Computed values

According to HSE06, Ga2PSb in Pmc2_1, No. 26 has an incompressibility of 68 GPa.
According to MACE-MPA-0 (machine-learned potential), V7Rh in I4/mmm has an incompressibility of 206 GPa.
At the r2SCAN level, Ba5Bi2OTe in P4/mmm, No. 123 shows an incompressibility of 33 GPa.
According to PET-OMat-S (machine-learned potential), palladium lead germanide (Pd9Pb2Ge) in P-3m1, No. 164 has an incompressibility of 134 GPa.
At the r2SCAN+D3(BJ) level, WMo2S5Te in P3m1 shows an incompressibility of 58 GPa.
At the Stillinger-Weber (force field) level, Cd2Hg3S2Te3 in Cm shows an incompressibility of 49 GPa.
According to r2SCAN, Pt3Cu3Ga2 intermetallic in Pmmm, No. 47 has an incompressibility of 194 GPa.
At the PBEsol level, lithium manganese chloride (Li2MnCl4) in I-42m, No. 121 shows an incompressibility of 12 GPa.
According to MACE-MPA-0 (machine-learned potential), CoNi6Ga intermetallic in P4/mmm, No. 123 has an incompressibility of 194 GPa.
According to PET-OMat-S (machine-learned potential), W2Fe3P in P63/mmc has an incompressibility of 244 GPa.
According to PBEsol, LiScPb2O6 in R3 has an incompressibility of 104 GPa.
According to PET-OMat-S (machine-learned potential), Co3Ag4Cu intermetallic in P2/m, No. 10 has an incompressibility of 116 GPa.
According to MACE-MPA-0 (machine-learned potential), strontium lithium arsenide (SrLiAs) in P6_3/mmc, No. 194 has an incompressibility of 41 GPa.
At the PBEsol level, lithium neptunium sulfide (Li3NpS4) in C2/c, No. 15 shows an incompressibility of 43 GPa.
According to MACE-MPA-0 (machine-learned potential), silver indium tin antimonide (Ag2In2SnSb) in R3m, No. 160 has an incompressibility of 47 GPa.
At the SevenNet-0 (machine-learned potential) level, Cd7HgSeTe7 in Pmm2, No. 25 shows an incompressibility of 35 GPa.